DFT results

PBEsol predicts that tetragonal Nb₂TiMo intermetallic [P4/mmm] (+0.5% [001] uniaxial strain) has an average DOS within approximately ±0.2 eV of the Fermi level of 1.341 states/eV per atom, a mean carrier speed at the Fermi energy of 3.983 10⁵ m/s, an E(ε) − E(0) of 0.035 meV per atom and a uniaxial stress (tension positive) of 0.816 GPa. As measured, HfN (Fm-3m) has a bulk modulus of 306 GPa (rock salt). SOGGA11 predicts that rock-salt HfN [Fm-3m] has a B0 of 283 GPa.